Calculated properties

| Formula | Symmetry | Case | Method | Remark | Result |
|---|---|---|---|---|---|
| amorphous ternary oxide containing gallium and zinc in a mole ratio of 1 to 1 | - | O atom (bonded to 2 Ga and 1 Zn at 1.81 to 1.95 Å) (the lower in coupling of 2 such), defect-free, quenched sample 4 | LAK on r2SCAN geometries | such values missed their lab check; a learned potential made the glass; the sign means little, as η is near 1 | electric quadrupole coupling constant C_Q of the O-17 nucleus -4.23 MHz |
| amorphous InGaZnO4 with 6.9 OH per nm² | - | N atom (in C8H19N2Ta; bonded to C and Ta) of the adsorbed product of the step O-H* + O-Ta(NtBu)(NEt2)2* → (O)2Ta(NtBu)(NEt2)* + HNEt2 (earlier: Ta(NtBu)(NEt2)3 binds at O-H and loses NEt2 as HNEt2), coverage 0.86 per nm² | PBEsol ΔSCF on r2SCAN+rVV10 geometries | not checked against measurements; one small patch, and a learned potential made the glass; the surface is metastable, as it has a lower form; the product may have lower forms | core-level N 1s binding-energy shift (relative to N bonded to C and Ta in gaseous Ta(NtBu)(NEt2)3) -0.81 eV |
| a-SiO$_{2}$ with OH coverage of 4.1 nm⁻² | - | Cl atom (in ClP; bonded to P) of the adsorbed product of the step O-H* + O-PCl2* → (O)2PCl* + HCl (earlier: PCl3 binds at O-H and loses Cl as HCl), coverage 0.69 per nm² | PBEsol ΔSCF on r2SCAN+rVV10 geometries | its lab check passed, but had no case like this; one small patch, and a learned potential made the glass; the surface is metastable, as it has a lower form; the product may have lower forms | Cl 2p3/2 BE (vs. E$_{vac}$ of the adsorbate-free surface, one-point calibration to experiment) 205.33 eV |
| Al(N(CH$_{3}$)$_{2}$)2Br* → Al(N(CH$_{3}$)$_{2}$)2* + Br* step on Al-terminated ZrAl$_{3}$(110) in the D0₂₃ (tI16) structure | - | - | harmonic transition-state theory on RPBE//rev-vdW-DF2 | - | log10(k$_{f}$/s⁻¹) at 200 °C 11.3; log10(k$_{f}$/s⁻¹) at 300 °C 11.6; log10(k$_{f}$/s⁻¹) at 400 °C 11.7; log10(k$_{rev}$/s⁻¹) at 300 °C, per site at unit coverages 8.7; log10 of the probability of reaction per surface impingement from the gas at 300 °C 0.0 |
| the gas-phase protolysis W(CH3)6 + CH3OH → W(CH3O)(CH3)5 + CH4 | - | - | PBE0-D3(BJ)//ωB97X-D3(BJ) | the same calculation in ωB97M-V missed its lab check on activation energies | activation enthalpy at 298 K relative to the separated reactants on the singlet surface 40.9 kJ mol⁻¹ |
| aqueous conversion of [Ca(C6H5O7)(OH)(H2O)3]²⁻ (distorted capped trigonal prismatic, singlet, ligand bound by 1 alcohol OH and 2 carboxyl O, protonated at coordinated alcohol O) to [Ca(C6H4O7)(H2O)5]²⁻ (capped trigonal prismatic, singlet, ligand bound by 1 alcohol O and 1 carboxyl O) | - | balanced by liquid water; ligand, in any protonation state: citrate | ωB97M-V/SMD//B3LYP-D4 with no outer waters | not checked against measurements | standard free energy change ΔG° at 25 °C 26.2 kJ mol⁻¹ |
| monoclinic zirconia | P2$_{1}$/c | Au$_{\mathrm{Zr}}$ center, net spin 1 μB at charge -2 and 0 μB at charge -3, in a metastable form at charge -2 | HISS | it has rearranged away from the named sites; one vibration describes it poorly; such values missed their lab check | electron–phonon coupling strength (Huang–Rhys factor) in charge state -2, from the geometry of charge state -3 110; effective phonon energy at charge -2, -2/-3 configuration coordinate 16 meV; electron–phonon coupling strength (Huang–Rhys factor) in charge state -3, from the geometry of charge state -2 89; effective phonon energy at charge -3, -2/-3 configuration coordinate 17 meV |
| cuprite cuprous oxide | - | N$_{\mathrm{O}}$–N$_{\mathrm{O}}$ complex, in its lowest form at each charge | r2SCAN meta-GGA | the spin is unsure; not checked against measurements | Ω$_{rel}$ at q = 0 -2.6 Å³ |
| 4H polytype of SiC (P6₃mc) with magnesium substituted for 6.25% of its carbon atoms (3.0×10²¹ dopants per cm³) | - | periodic array of neutral dopants, site beside 4 Si (quasi-cubic), at the undoped r2SCAN lattice, site symmetry 1, no spin-orbit coupling | TASK on r2SCAN geometries | not checked against measurements; the structure may be peculiar to so small a cell; another form is close in energy, and other methods may prefer it | calculated band center of the lowest impurity band in the band gap, measured from the valence band maximum 1.10 eV; calculated impurity band bottom of the lowest in-gap band, above the VBM 0.53 eV; calculated top of the lowest impurity-state band in the gap above the valence band maximum 1.54 eV; lowest gap impurity band occupation 100 %; fraction on Mg of the lowest impurity band in the gap 5 %; share of the lowest impurity band in the gap residing on Mg's neighboring atoms 50 % |
| an extra C atom in amorphous Ru70Ta30 | - | in one cell, at the highest saddle of the easiest endless path, with nearby atoms Ru 1.98, Ru 1.98, Ru 2.04, Ru 2.09, Ta 2.21, Ta 2.55 Å away, without zero-point energy | RPBE on rescaled r2SCAN geometries | not checked against measurements; for H in metallic glasses such barriers are mostly above the measured ones; a learned potential made the glass | E$_{P}$ per atom, from diamond 0.87 eV; diffusion activation energy 1.22 eV |
| wet-etch step in which aqueous NH$_{2}$OH, reacting through its O, breaks the Ta-O bond of TaO(OH)$_{2}$-OTaO(OH)$_{2}$ (cluster model for Ta$_{2}$O$_{5}$) | - | 3 further explicit waters, etchant at 1 mol/L, a path on which the metal first binds the new group | r2SCAN-D4/SMD//B3LYP-D4 | this method missed its lab check; includes the metal's uptake of water; the metal may hold too few waters; forms with a further bridge, which can be much lower, were left out | ΔG(separated reactants → product complex) at 25 °C -59.4 kJ mol⁻¹ |
| Ir(MeCp)(cod) adsorbed on Ir(111) precovered with 7.4 O per nm² | - | 1.61 nm² cell, cod: 1,5-cyclooctadiene | rev-vdW-DF2 | includes a transfer of charge that depends on the cell, and is probably overstated | largest Ir-C bond length inside the adsorbate 2.32 angstrom; longest C–C bond in the adsorbed species 1.54 angstrom |
| SiO$_{2}$/GaN system (polar GaN orientations) | - | O atom (bonded to 2 Si at 1.64 to 1.65 Å with an angle of 139°; 2.3 Å from the defect's centre; 2.6 Å into the amorphous SiO2 from the interface at the Ga face (0001) of GaN) at an O vacancy (charge 0; 0.7 Å into the amorphous SiO2 from the interface at the Ga face (0001) of GaN) in a stack | PBEsol ΔSCF on HSE06 geometries | atoms' shifts narrowly missed their lab check; one small model of the interface | O 1s core-level shift relative to the same atom in the defect-free structure -0.22 eV; contribution of initial-state effects to the oxygen 1s XPS shift compared with the same atom without the defect 0.13 eV; final-state term of ΔE$_{B}$(O 1s) relative to the same atom in the defect-free model -0.35 eV |
| bare Mo(110) | - | band of the C-H stretch of CH3 bonded to three Mo (the lower in wavenumber of 2 such; one mode per cell) at the reacting site after the step Pt(MeCp)Me3 → Pt(MeCp)Me2* + Me*, 1.1 nm² cell | rev-vdW-DF2 | other bonds also changed, which the equation doesn't show; the product may have lower forms | average length of the stretching bonds 1.138 angstrom |
| amorphous ternary oxide containing gallium and zinc in a mole ratio of 5 to 1 | - | O atom (bonded to 3 Ga; 3.43 Å from the defect) at an O vacancy with one H 2.9 Å away (charge -1; as H on metal; the missing O was bonded to 3 Ga; the metals nearest to the vacant site are Ga at 1.6 Å, Ga at 1.6 Å, Ga at 2.1 Å, Ga at 3.4 Å and Ga at 3.4 Å) | r2SCAN meta-GGA | not checked against measurements; a learned potential made the glass; metals trap two of the electrons; without the cell's charged background, about 0.2 eV higher per unit of positive charge; with the core hole its sign may differ | initial-state ΔBE(O 1s) vs. the O mean in the defect-free film -0.29 eV; defect-induced initial-state shift in the O 1s binding energy of the same atom 0.07 eV |
| GaAs | F-43m | ordered alloy with Ge on 1 of 8 Ga sites, neutral Ga7GeAs8 cell of symmetry F-43m, in shear on (111) along [11-2], other stresses relaxed | RPBE | not checked against measurements; another distortion may set in much earlier; earlier instabilities weren't tested | ideal shear strength (ISS) taken as the first peak in true stress 4.55 GPa; critical engineering shear strain at the stress peak 38.5 %; ideal shear strength change (τ$_{alloy}$ − τ$_{host}$)/τ$_{host}$ -14.2 % |
| Cu(100) surface, no adsorbates or surface termination groups | - | reaction AlMe3 → AlMe2* + Me* (dissociative adsorption), 1.01 nm² cell | r2SCAN+rVV10 | this method missed its lab check on barriers; the saddle may be that of another motion | transition-state energy relative to the adsorbed state 0.29 eV; transition-state energy relative to the separated reactants -1.11 eV; reverse activation energy 0.15 eV; overall activation energy, largest rise from any state to a later one 0.29 eV |
| an isolated pair of neutral Ta and Hg atoms | - | lowest electronic state found, spin-unrestricted | scalar-relativistic r2SCAN | - | twice the total spin projection (2S_z) at 1.6 Å 5; twice the total spin projection (2S_z) at 1.8 Å 5; twice the total spin projection (2S_z) at 2 Å 5; twice the total spin projection (2S_z) at 2.2 Å 5; twice the total spin projection (2S_z) at 2.4 Å 5; twice the total spin projection (2S_z) at 2.6 Å 5 |
| nickel | Fm$\bar{3}$m | bound vacancy–bromine pair, ferromagnetic, Br next to 12 Ni, including the vacancy's formation, Br taken from Br2 gas | r2SCAN on rescaled RPBE geometries | not checked against measurements; this functional tends to overestimate metals' moments | dissolution energy neglecting zero-point vibrations 2.79 eV; heat of solution with the ZPE correction calculated in RPBE 2.79 eV |
| cobalt disilicide | Fm$\bar{3}$m | vacancy-mediated migration of In, on Si's site, paired with a vacancy of Si | r2SCAN meta-GGA | not checked against measurements; activation energies built on it missed their lab check | in-plane migration barrier, (1$\bar{1}$1) plane 1.72 eV; upper bound on the 3D migration barrier 1.74 eV; highest saddle-point energy for solute jumps, relative to the most stable solute–vacancy pair 1.72 eV |
| aluminum nitride | - | N$_{\mathrm{i}}$–Si$_{\mathrm{Al}}$ complex, charge +1, spin 1/2, about Cs symmetry, nucleus: Al with 4 N at 1.87 to 1.89 Å, 4.21 Å from the atom with the most spin, mean of 2 alike | PBEsol on HSE06 geometries | - | integrated spin magnetization in the atom's Voronoi volume 0.002 electrons |
| gaseous Co(CO)2(NO)(py) | - | name: dicarbonyl(nitrosyl)(pyridine)cobalt | binary-encounter-Bethe (BEB) theory on Hartree-Fock orbitals with an ωB97M-V threshold | not checked against measurements; its ionization threshold is unsure; spin-contaminated | total ionisation cross section σ$_{ion}$ for 50 eV electrons 18.5 Å²; total ionisation cross section σ$_{ion}$ for 70 eV electrons 20.7 Å²; total ionisation cross section σ$_{ion}$ for 100 eV electrons 21.3 Å²; total ionisation cross section σ$_{ion}$ for 200 eV electrons 18.4 Å²; total ionisation cross section σ$_{ion}$ for 500 eV electrons 11.6 Å²; total ionisation cross section σ$_{ion}$ for 1000 eV electrons 7.26 Å² |
| HBr adsorbed on GaN(10$\bar{1}$0) with one NH$_{2}$ on each top Ga and one H on each top N | - | coverage 1.01 per nm², intact | rev-vdW-DF2//r2SCAN+rVV10 | not checked against measurements; at best metastable, as a reacted form is lower in r2SCAN+rVV10 | E$_{ads}$ (negative for stable adsorption) -0.23 eV |
| Ge(111), with one H on each top Ge atom | - | etch step (*Ge)3GeBr + HF(g) → (*Ge)2GeBrF + *GeH (HF breaking the Ge-Ge back bond), 1.25 nm² cell | r2SCAN+rVV10 | this method missed its lab check on barriers | ΔE‡ relative to the adsorbed state 2.23 eV; transition-state energy relative to the separated reactants 1.94 eV; reverse activation energy 1.36 eV |
| H interstitial defect in amorphous SnO$_{2}$ | - | mean over sites | HISS | a learned potential made the glass; not checked against measurements; some of its traps are shallow in r2SCAN, and may ionise in a larger cell | E$_{c}$ − ε(+/−) -0.56 eV; (+1/-1) charge transition level below the conduction band minimum, after any downhill hop in each charge state -0.57 eV |
| reaction Ru(cymene)(chd)* → Ru(cymene)* + chd* on Ru(10-15) precovered with 0.6 cymene per nm² | - | 1.69 nm² cell, chd: 1,3-cyclohexadiene, cymene: p-cymene | r2SCAN+rVV10//rev-vdW-DF2 | the same calculation in rev-vdW-DF2 missed its lab check on clean surfaces' barriers; the barrier may be far too high, as the path may not begin at the reactant's lowest pose; the layer rearranges into a higher form than its reference, and a lower one may exist; close to its periodic image, so may depend on the cell's size; the search may have missed a lower arrangement of the layer | transition-state energy referenced to the vapor-phase reactant -4.84 eV; ΔE$_{TS}$ relative to the clean surface (gas-phase reference for both) 1.02 eV |
| hafnium diboride | P6/mmm | V_Hf–Cl complex, Cl next to 4 B and 2 Hf, including the vacancy's formation, Cl taken from Cl2 gas, removed Hf referred to the pure element | r2SCAN+rVV10 on rescaled r2SCAN geometries | not checked against measurements | dissolution energy neglecting zero-point vibrations 9.34 eV; solution energy including r2SCAN zero-point energy 9.38 eV |
| single Pd-for-Al substitution in the terminating Al plane of Al$_{3}$Ti(110) | - | - | rev-vdW-DF2 | this method missed its lab check on pure metals | substitution energy E$_{sub}$ (Pd on the Al site, elemental solid reference states) -0.30 eV; energy of segregation from the corresponding site 5.4 Å deep to this site (negative if favorable) -0.10 eV |
| Ga$_{2}$O$_{3}$ (amorphous) | - | O atom (bonded to 3 Ga at 1.87 to 1.95 Å), defect-free, quenched sample 7 | LAK on r2SCAN geometries | such values missed their lab check; a learned potential made the glass | electric quadrupole coupling constant C_Q of the O-17 nucleus 5.18 MHz |
| polar orthorhombic (Pca2_1) HfO$_{2}$, Ca on 3.12% of cation sites, compensating O vacancies on 1.56% of O sites, uncompensated O vacancies on 3.12% of O sites | - | stress-free, one quasi-random Hf31CaO61 cell, lowest unconstrained path found for polarization reversal in 32 formula units | r2SCAN+rVV10 | the saddle is unconfirmed | volume per cation site (TS) 32.95 Å³; calculated band gap (at the transition state) 1.74 eV |
| reactant-side complex (gas-phase protolysis, WO(NH$_{2}$)$_{3}$F + NH$_{3}$ → WO(NH$_{2}$)$_{4}$ + HF) | - | singlet | ωB97X-D3(BJ) | - | d(H–F) for the bond formed by the reaction 2.28 angstrom; Mayer bond order of the new H–F bond made by the reaction 0.00 |
| amorphous In-Ga-Zn-O (In:Ga:Zn = 2:3:1) | - | O atom (bonded to 1 In and 2 Ga; 3.77 Å from the defect) at interstitial H (charge -1; as a hydroxyl; nearest metals Zn at 2.4 Å, Ga at 2.6 Å, In at 2.7 Å, In at 2.8 Å and Ga at 3.0 Å) | r2SCAN meta-GGA | not checked against measurements; a learned potential made the glass; it may ionize in a larger cell; metals trap two of the electrons, and in HSE06 such forms are almost never as stable as charge +1; without the cell's charged background, about 0.2 eV higher per unit of positive charge; with the core hole its sign may differ | initial-state ΔBE(O 1s) vs. the O mean in the defect-free film -0.43 eV; defect-induced initial-state shift in the O 1s binding energy of the same atom 0.15 eV |